C (space group Fd-3m), (As_C + C_i) complex, Cs-symmetric defect, net charge -1 / PBEsol at r²SCAN's lattice (remark: the defect has a further local mode, which wasn't calculated) / interatomic distance d_C–C from the defect C, averaged over 3 adjacent C atoms: 1.365 Å